Simulation summary

HSE06 on r2SCAN geometries predicts that a Zn atom (bonded to 5 O; 1.93 Å from the defect) at an O vacancy (charge +2; the missing O was bonded to 1 Ga and 2 Zn; nearest metals Zn at 1.9 Å, Ga at 2.1 Å, Zn at 2.6 Å, Zn at 2.8 Å and Zn at 3.3 Å) in amorphous InGaZnO4 (remark: such values missed their lab check; a learned potential made the glass) has a quadrupole coupling C_Q of ⁶⁷Zn of 19.2 MHz. r2SCAN ΔSCF on r2SCAN+rVV10 geometries predicts that an F atom (in F2N; bonded to N; one of 2 alike) of reacted NF3 (split into CH3F2N (with CH3 from the slab, with no bond to the surface) and F (on Si)) on α-cristobalite SiO2(101) with 4.9 Si-CH3 per nm² (coverage 0.61 per nm²) (remark: not checked against measurements; other products may be lower) has a core-level F 1s binding-energy shift (relative to F bonded to N in gaseous NF3) of -2.82 eV, an initial-state part of the F 1s shift (relative to F bonded to N in gaseous NF3) of -1.71 eV and a final-state (screening) part of the F 1s shift (relative to F bonded to N in gaseous NF3) of -1.11 eV. r2SCAN+rVV10 gives a freestanding HfO2 thin film with (111) surfaces and 5 cation layers derived from the cubic P-43m structure (at -6% biaxial strain, bare, held to its symmetry) (remark: not checked against measurements; includes the effect of the field from its faces' net charge; keeps its phase only while its symmetry is held) an excess energy per surface area (mean of both faces, relative to the equally strained crystal) of 0.997 J/m², an energy relative to the bulk monoclinic (P21/c) phase without strain of 562.5 meV per cation and an energy above the lowest structure found for this film of 116 meV per cation. rev-vdW-DF2 gives CH3C(O)2CHC(C)O adsorbed on Ru(10-11) a shortest bond from adsorbate C to surface Ru of 2.07 Å, a shortest bond from adsorbate O to surface Ru of 2.05 Å, a longest C-C bond length within the adsorbate of 1.53 Å and a longest C-O bond length within the adsorbate of 1.45 Å.